Calculated properties

When vacancy-mediated Mo diffusion in cubic aluminium (Al) in #225 (on Al's site, paired with a vacancy of Al) is calculated with optB86b-vdW on r²SCAN geometries (remark: the same calculation in r2SCAN missed its lab check on differences between solutes), the activation energy of diffusion with equilibrium vacancies is 2.73 eV and the activation energy of diffusion at a fixed vacancy concentration is 2.21 eV.

When (Mg, Ti)-codoped w-AlN with Mg on 16.7% and Ti on 16.7% of cation sites ((0001) film at -1% biaxial strain, one quasi-random Al32Mg8Ti8N48 cell, lowest unconstrained path found for polarization reversal in 48 formula units) is calculated with PBEsol (remark: not checked against measurements), the switching barrier is 70.2 meV per formula unit.

We ran ωB97M-V/SMD//B3LYP-D4 on the seventh intermediate in the aqueous cleavage of the Si-O bond of Si(NH2)2(OH)-OSiH3 (a cluster model of silicon oxynitride) by H3PO4 with H3O⁺ (3 further explicit waters, etchant at 1 mol/L, its parts already together, associative path; at this point: adduct) and found that its Si-O Wiberg bond order (bond to the leaving group) is 0.41, its intrinsic atomic orbital charge on the central Si is 1.80 e and its intrinsic atomic orbital charge on the leaving O is -0.83 e.

We ran r²SCAN+rVV10 on rev-vdW-DF2 geometries on an ordered monolayer of the phosphonic acid C11H26NO3P (R-PO(OH)2 → RPO3H* + H*, R = 11-aminoundecyl, H* on a surface anion) on bare anatase TiO2(101) (remark: not checked against measurements; a small difference, which magnifies errors) and found that its reaction energy per added molecule (on going from 2.58 to 3.45 per nm², negative if favourable) is -2.8 eV.

We ran ωB97X-D3(BJ) on the product complex of the gas-phase protolysis SiH3N(CH3)2 + CH3C(O)OH → SiH3OC(CH3)(O) + HN(CH3)2 (singlet) and found that its entropy at 298 K and 1 bar relative to the separated reactants is -177.4 J/(mol K) and its total Hirshfeld charge on the first reactant's atoms is 0.14 e.

We ran r2SCAN on an O atom (bonded to 3 In and 1 Ga; 2.69 Å from the defect) at interstitial H (charge -1; as a hydroxyl; nearest metals In at 2.5 Å, Ga at 2.7 Å, In at 2.8 Å, In at 2.8 Å and In at 3.1 Å) in non-crystalline In-Ga oxide of metal composition In:Ga = 3:1 (remark: such values missed their lab check; a learned potential made the glass; metals trap two of the electrons, and in HSE06 such forms are almost never as stable as charge +1) and found that its quadrupole coupling C_Q of ¹⁷O is 2.72 MHz and its field-gradient asymmetry η is 0.45.

We ran PW6B95-D3(BJ)//ωB97X-D3(BJ) on the gas-phase insertion CuI + SiCl2 → Cu(SiCl2I) (remark: the same calculation in ωB97M-V missed its lab check on activation energies) and found that its transition-state enthalpy at 298 K (relative to the separated reactants, singlet path, step 2 of 2) is -104.9 kJ/mol.

When Sn on Zn's site in Zn4SeS3 in P-43m (an ordered alloy) is calculated with G0W0@r²SCAN + r²SCAN relaxation energies (remark: a charge may not be stable; the host's gap may be too narrow; not converged with the cell's size; not checked against measurements), the transition level above valence band (+2/+1) is 1.58 eV and the transition level above valence band (+1/0) is 1.69 eV.

We ran DD-PBE0 on HSE06 geometries on the F–F complex (F_O–F_i) in monoclinic zirconium(IV) oxide (charge +1, spin 1/2, on the O site with 3 Zr at a mean 2.09 Å, about C1 symmetry, nucleus: Zr with 7 O at 2.06 to 2.32 Å and 1 F at 2.18 Å, 2.24 Å from the atom with the most spin) (remark: the isotropic part is numerically unsure by about 3 MHz; the isotropic part lacks core polarization) and found that its isotropic ⁹¹Zr hyperfine coupling a is 2.67 MHz.

We ran r²SCAN+rVV10 on the band of the twist of BH2 bonded to two Si (mixed with the wag of H bonded to B and Si; one mode per cell) at the reacting site after the step B2H6(g) → BH3* + BH3(g) (at the two atoms of one dimer (bare Si and bare Si)) on otherwise hydrogen-passivated Si0.25Ge0.75(001)-2×1 surface (2.5 nm² cell) (remark: the product may have lower forms) and found that its harmonic wavenumber is 934 cm-1 and its harmonic wavenumber with D in place of H is 671 cm-1.

We ran r²SCAN+rVV10 on the etch step *AlF + *O + HF(g) + HF(g) → *AlF-F + *O-H + HF(g) (HF splitting its H-F bond over AlF and O, with a second HF as the proton's relay) on a-Al2O3 with 7.2 F atoms/nm² (at a site with one Al that starts bonded to F at 1.78, O at 1.80, O at 1.88, O at 1.88 and O at 1.88 Å, 1.11 nm² cell) (remark: one patch of a glass that a learned potential made; one site of one small amorphous model; the surface is metastable, as it has a lower form) and found that its highest occupied level of the slab (before the step, relative to vacuum) is -8.38 eV, its lowest unoccupied level of the slab (before the step, relative to vacuum) is -3.91 eV and its change in the cell's outward dipole (at the transition state, from the surface before the step) is -0.04 e Å.

When the reaction N2H4* → NH2NH* + H* on Ir(111) precovered with 1.9 hfac per nm² (1.61 nm² cell, hfac: hexafluoroacetylacetonate) is calculated with RPBE//rev-vdW-DF2 (remark: the barrier may be too high, as the path starts above the reactants' lowest state), the activation barrier from the adsorbed reactant is 0.91 eV and the reverse activation barrier from the separately adsorbed products is 1.03 eV.

We ran HSE06 on Mn on Al's site in luzonite Ga3AlAs4 in P-43m (an ordered alloy, with the pure elements as reservoirs) (remark: a hybrid suits this metal reservoir poorly; not checked against measurements) and found that its formation energy with Fermi level in mid gap is 0.33 eV, its most stable charge with Fermi level in mid gap is -1 e and its formation energy with Fermi level at valence band top (charge -1) is 1.16 eV.

When Ni substituting for Cu at the coincidence interface of Al-terminated θ-CuAl2(001) with Ta-terminated WC-type TaN(0001) (one solute atom per 1.08 nm², matched at 3:15 surface cells, rotated by 15°, TaN strained by 0.1% and -3.7%) is calculated with r2SCAN (remark: not checked against measurements; an idealized interface, with no sites tried inside the TaN; the host has moments that may be an artifact; the conductor would break within itself first; the fracture surfaces are metastable), the free-surface segregation energy from a substitutional site in bulk CuAl2 (negative if bound) (solute on the CuAl2 fracture surface) is -0.07 eV.

We ran r2SCAN on Si on Ga's site with added H near the interface of Al2O3 on Al0.25Ga0.75N(0001) (3.4 Å into the Al0.25Ga0.75N from interface 1, the Ga face, (0001), of Al0.25Ga0.75N against Al2O3) (remark: one site in one model; the passivant doesn't stay bonded at the defect; not checked against measurements) and found that its binding energy (positive if bound) relative to a free H atom (charge +1 before and after) is 0.13 eV, its binding energy (positive if bound) relative to a free H atom (Fermi level at the VBM of Al0.25Ga0.75N) is 2.47 eV and its binding energy (positive if bound) relative to a free H atom (Fermi level at mid-gap of Al0.25Ga0.75N) is 1.02 eV.

We ran r2SCAN on an O atom (bonded to 3 In and 1 Ga at 1.93 to 2.43 Å) in amorphous In-Ga-Zn oxide (In:Ga:Zn = 3:2:1) (defect-free, quenched sample 7) (remark: such values missed their lab check; a learned potential made the glass) and found that its quadrupole coupling C_Q of ¹⁷O is -2.42 MHz and its field-gradient asymmetry η is 0.57.